DFT results

compound  system  theory  shortest non-bonded adsorbate As to surface H distance [angstrom]  largest-magnitude change in As-H bond length on adsorption (signed) [angstrom]
AsH3 adsorbed on Si(111), with one CH3 on each top Si atom  coverage 0.87 per nm², intact  r2SCAN+rVV10  3.11  0.002